{"compound": "W-phase MgYZn2", "method": "hybrid DFT (HSE06)", "formation energy [eV per atom]": -0.4}
{"compound": "ordered CuIn0.5Al0.5Se0.5S1.5", "space_group": "P1", "method": "DFT (PBEsol)", "formation energy [eV per atom]": -0.6}
{"compound": "Ca1 Cd2 Te4 Zn1", "space_group": "I-4", "method": "DFT (r2SCAN)", "formation energy [eV per atom]": -0.8}
{"compound": "Cu1 Fe1 O6 Sr2", "space_group": "R-3", "method": "AM05", "remark": "doubtful: it includes the strain energy of another functional's geometry", "formation energy [eV per atom]": -1.8}